First-principles data

Crystal; Space group; System; Theory; Density of states within about 0.4 eV of the Fermi level [states/eV per atom]
Ti3SiGe2; P63/mmc, no. 194; neutral Vac_Ti (next to 6 Ge), supercell size: 36 atoms; DFT (LDA); 0.501
Nb5S2; P-1, no. 2; neutral C_i, supercell size: 28 atoms; DFT-HSE06; 0.531